DFT results

Calculations on NiThGe (No. 194) with DFT-r2SCAN yield a volumetric mass density of 10.05 g/cc, an energy above the lowest-energy combination of other phases of -57 meV/atom, a cohesive energy of 5.63 eV/atom and an electronic DOS g(EF) of 0.41 per eV per atom.

Calculations on SrMo2P3O12 (No. 2) with r2SCAN+U yield a volumetric mass density of 3.80 g/cc and an energy above the lowest-energy combination of other phases of -3 meV/atom.

With DFT-r2SCAN, we obtain for AlScMgSe4 (No. 62) a volumetric mass density of 4.07 g/cc and a cohesive energy of 4.28 eV/atom.

With DFT-r2SCAN, we obtain for ZnCu4Ni (No. 51) a volumetric mass density of 9.11 g/cc, an energy above the lowest-energy combination of other phases of 19 meV/atom, a cohesive energy of 3.68 eV/atom and an electronic DOS g(EF) of 0.29 per eV per atom.

Calculations on AlGd3S6 (No. 36) with DFT-r2SCAN yield a volumetric mass density of 4.90 g/cc, an energy above the lowest-energy combination of other phases of -15 meV/atom and a cohesive energy of 5.44 eV/atom.

With DFT-r2SCAN, we obtain for CaLaGaHfO6 (Pc) a volumetric mass density of 7.04 g/cc, an energy above the lowest-energy combination of other phases of 27 meV/atom and a cohesive energy of 6.51 eV/atom.

With r2SCAN+rVV10, we obtain for CdSr2S3 (No. 62) a volumetric mass density of 4.24 g/cc, an energy above the lowest-energy combination of other phases of 48 meV/atom and a cohesive energy of 4.27 eV/atom.

Calculations on InBrF2 (No. 136) with DFT-r2SCAN yield a volumetric mass density of 5.15 g/cc, an energy above the lowest-energy combination of other phases of 26 meV/atom and a cohesive energy of 3.54 eV/atom.

Calculations on Lu7YInAl7O24 (P-1) with PBE0 yield a volumetric mass density of 8.01 g/cc and an energy above the lowest-energy combination of other phases of 71 meV/atom.

Calculations on AuMgLi (No. 216) with DFT-r2SCAN yield a volumetric mass density of 6.16 g/cc, an energy above the lowest-energy combination of other phases of 133 meV/atom, a cohesive energy of 2.62 eV/atom and an electronic DOS g(EF) of 0.31 per eV per atom.

With DFT-r2SCAN, we obtain for Ta2BaO6 (No. 123) a volumetric mass density of 7.77 g/cc, an energy above the lowest-energy combination of other phases of 56 meV/atom and a cohesive energy of 7.12 eV/atom. As measured, Ta2BaO6 (hexagonal, P6/mmm) has a density of 7.65 g/cm³ (experimental density).

Calculations on BeGe (No. 198) with DFT-r2SCAN yield a volumetric mass density of 5.02 g/cc, an energy above the lowest-energy combination of other phases of 622 meV/atom, a cohesive energy of 3.22 eV/atom and an electronic DOS g(EF) of 0.37 per eV per atom.